- MgO(100) (clean surface), surface Mg atom (bonded to 5 O, and to Cl of the adsorbate; level with the adsorbate-free surface's top heavy atom; one of 4 alike) beside intact adsorbed HfCl4, at a coverage of 0.71/nm²: r2SCAN on r2SCAN+rVV10 geometries (remark: a bond of the surface opens) initial-state Bader charge of Mg (no core hole) 1.68 e, atoms-in-molecules (AIM) charge on Mg with the core vacancy present and its charge counted 2.26 e
- clean (110) surface of tungsten, reaction [C2H6N]* + Hf(NEtMe)4 → NEtMe* + [C2H6N]Hf(NEtMe)3 (Hf(NEtMe)4 = tetrakis(ethylmethylamido)hafnium) at a full inhibitor layer of bis(dimethylamino)dimethylsilane (bound by SiMe2(NMe2)2 → SiC4H12N* + C2H6N*; 1.3 per nm²), at a gas pressure of 10 Pa, in a 1.48 nm² simulation cell: transition-state theory on rev-vdW-DF2//r2SCAN+rVV10 (remark: not checked against measurements; from a constrained structure, not a true saddle; with estimated vibrations) log10 of the rate constant from the adsorbed state in s⁻¹ at 250 °C -22.2
- gaseous WCl2(NH2), name: amidodichlorotungsten: r2SCAN-D4//ωB97X-D3(BJ) (remark: not checked against measurements) VIE 7.81 eV, vertical electron affinity (VEA) 0.87 eV
- gas-phase bond fission of BHF yielding BH + F: PBE0-D3(BJ)//ωB97X-D3(BJ) (remark: not checked against measurements) bond dissociation energy (BDE) at 0 K 6.56 eV